DFT results

* SnGe$_{4}$Se$_{4}$Te(11$\bar{2}$0) surface (R3m, #160), 8.0 Å thin film: HISS (remark: doubtful: it includes the strain energy of another functional's geometry) specific surface energy 0.2 J/m2
* YScTaNbO$_{8}$ (P2, #3): B3LYP calculated bandgap energy 5.5 eV
* Pt$_{9}$CuZn$_{2}$ (P4/mmm, #123), Mg-for-Zn substitution, on 1 of 8 sublattice sites: r2SCAN mean density of states in a window of roughly ±0.4 eV centred on E$_{F}$ 0.731 states/eV per atom
* Na$_{3}$VBr$_{6}$(100) surface (C2, #5), 13.4 Å thin film: PBEsol specific surface energy 0.2 J/m2